With r2SCAN+rVV10, we obtain for wurtzite AlN co-doped with B (12.5% of cation sites) and Y (12.5% of cation sites) (stress-free, one quasi-random Al36B6Y6N48 cell, single domain) (remark: this method missed its lab check) a piezoelectric constant d33 of 9.6 pm/V, a piezoelectric constant d31 of -4.2 pm/V, a piezoelectric constant d15 of -5.0 pm/V and a piezoelectric constant d33,f of a clamped film (along c) of 5.90 pm/V. Calculations on polar orthorhombic ZrO<sub>2</sub> (space group Pca2_1) with 3.12% of the cations replaced by Sc and 1.56% of the anions replaced by F (stress-free, one quasi-random Zr31ScO63F cell, single domain, axis 1 the long one and 3 along the polarization as counted from fluorite) with r2SCAN+rVV10 (remark: not checked against measurements) yield a piezoelectric constant d33 of -2.5 pm/V, a piezoelectric constant d31 of -2.4 pm/V, a piezoelectric constant d32 of -3.1 pm/V, a piezoelectric constant d15 of -3.0 pm/V, a piezoelectric constant d24 of 8.0 pm/V and a piezoelectric constant d33,f of a clamped film (along c) of -4.22 pm/V. Calculations on B4-type AlN with 25% of its cation sites occupied by La, columnar dopant ordering along the c axis (stress-free, Al36La12N48 cell, single domain) with LDA (remark: the same calculation in r2SCAN+rVV10 missed its lab check) yield a piezoelectric constant d33 of 4.2 pm/V, a piezoelectric constant d31 of -2.1 pm/V, a piezoelectric constant d15 of -8.3 pm/V and a piezoelectric constant d33,f of a clamped film (along c) of 3.08 pm/V. With GGA-PBEsol, we obtain for wurtzite ZnO alloyed with Mg at 66.7% of the cation sites (stress-free, one quasi-random Mg32Zn16O48 cell, single domain) (remark: the same calculation in r2SCAN+rVV10 missed its lab check) a piezoelectric constant d33 of 21.8 pm/V, a piezoelectric constant d31 of -9.3 pm/V, a piezoelectric constant d15 of -9.1 pm/V and a piezoelectric constant d33,f of a clamped film (along c) of 10.29 pm/V. With r²SCAN, we obtain for wurtzite AlN:Be (12.5% of cation sites) with compensating N vacancies (4.17% of N sites) (stress-free, one quasi-random Al42Be6N46 cell, single domain) (remark: the same calculation in r2SCAN+rVV10 missed its lab check) a piezoelectric constant d33 of 5.3 pm/V, a piezoelectric constant d31 of -2.2 pm/V, a piezoelectric constant d15 of -2.3 pm/V and a piezoelectric constant d33,f of a clamped film (along c) of 4.03 pm/V. With r²SCAN, we obtain for wurtzite GaN with Be on 25% of the cation sites and Si on 25% of the cation sites (stress-free, one quasi-random Ga24Be12Si12N48 cell, single domain) (remark: the same calculation in r2SCAN+rVV10 missed its lab check) a piezoelectric constant d33 of 1.4 pm/V, a piezoelectric constant d31 of -0.6 pm/V, a piezoelectric constant d15 of -1.0 pm/V and a piezoelectric constant d33,f of a clamped film (along c) of 1.09 pm/V. Calculations on polar orthorhombic (Pca21) Hf0.5Zr0.5O2 with Yb on 18.8% of the cation sites and compensating vacancies on 4.69% of the O sites (stress-free, one quasi-random Hf13Zr13Yb6O61 cell, single domain, axis 1 the long one and 3 along the polarization as counted from fluorite) with HSE (remark: not checked against measurements; the polar phase is strongly distorted) yield a piezoelectric constant d33 of -0.4 pm/V, a piezoelectric constant d31 of 0.5 pm/V, a piezoelectric constant d32 of -1.5 pm/V, a piezoelectric constant d15 of 2.9 pm/V, a piezoelectric constant d24 of 9.6 pm/V and a piezoelectric constant d33,f of a clamped film (along c) of -0.72 pm/V. With r²SCAN, we obtain for wurtzite GaN with Sc on 66.7% of the cation sites (stress-free, one quasi-random Sc32Ga16N48 cell, single domain) (remark: the same calculation in r2SCAN+rVV10 missed its lab check) a piezoelectric constant d33 of 73.5 pm/V, a piezoelectric constant d31 of -22.7 pm/V, a piezoelectric constant d15 of -0.3 pm/V and a piezoelectric constant d33,f of a clamped film (along c) of 35.40 pm/V. With GGA-PBEsol, we obtain for wurtzite AlN alloyed with Dy at 4.17% of the cation sites (stress-free, one quasi-random Al46Dy2N48 cell, single domain) (remark: the same calculation in r2SCAN+rVV10 missed its lab check) a piezoelectric constant d33 of 7.0 pm/V, a piezoelectric constant d31 of -2.9 pm/V, a piezoelectric constant d15 of -3.5 pm/V and a piezoelectric constant d33,f of a clamped film (along c) of 5.00 pm/V. Calculations on polar orthorhombic (Pca21) Hf0.5Zr0.5O2 with V on 12.5% of the cation sites and N on 6.25% of the anion sites (stress-free, one quasi-random Hf14Zr14V4O60N4 cell, single domain, axis 1 the long one and 3 along the polarization as counted from fluorite) with HSE (remark: not checked against measurements; the polar phase is strongly distorted; uncertain, as one strain is very soft) yield a piezoelectric constant d33 of -5.6 pm/V, a piezoelectric constant d31 of -16.6 pm/V, a piezoelectric constant d32 of 2.8 pm/V, a piezoelectric constant d15 of -20.4 pm/V and a piezoelectric constant d24 of 5.5 pm/V. Calculations on Ti-substituted wurtzite GaN (cation-site fraction 12.5%) with compensating cation vacancies (cation-site fraction 4.17%) (stress-free, one quasi-random Ga40Ti6N48 cell, single domain) with r2SCAN+rVV10 (remark: this method missed its lab check) yield a piezoelectric constant d33 of 4.1 pm/V, a piezoelectric constant d31 of -1.7 pm/V, a piezoelectric constant d15 of -3.0 pm/V and a piezoelectric constant d33,f of a clamped film (along c) of 3.07 pm/V. With LDA, we obtain for wurtzite Al<sub>0.75</sub>Sc<sub>0.25</sub>N co-doped with Mg (8.33% of cation sites) and Si (8.33% of cation sites) (stress-free, one quasi-random Al28Sc12Si4Mg4N48 cell, single domain) (remark: the same calculation in r2SCAN+rVV10 missed its lab check) a piezoelectric constant d33 of 20.4 pm/V, a piezoelectric constant d31 of -7.5 pm/V, a piezoelectric constant d15 of -3.1 pm/V and a piezoelectric constant d33,f of a clamped film (along c) of 11.49 pm/V.